Computed values

Q: What does r²SCAN+rVV10 give for a surface Si atom (bonded to 4 O, and to N of the adsorbate; 3.0 Å below the adsorbate-free surface's top heavy atom) beside intact adsorbed (3-aminopropyl)triethoxysilane on a-SiO2 with F coverage of 4.1 nm⁻² (0.69 nm⁻² coverage) (remark: one small patch, and a learned potential made the glass; the surface is metastable, as it has a lower form)?
A: The Si-O bond length (min) is 1.66 angstrom, the longest Si-O bond distance is 1.71 angstrom and the Si(surface)-N(adsorbate) bond distance is 2.01 angstrom.

Q: What does G₀W₀@r²SCAN + r²SCAN relaxation energies give for the point defect Pd_Al in zinc-blende AlP (F-43m) (remark: less sure for a partly filled d or f shell; not converged with the cell's size; not checked against measurements)?
A: The (+1/0) donor level above the valence band is 0.70 eV.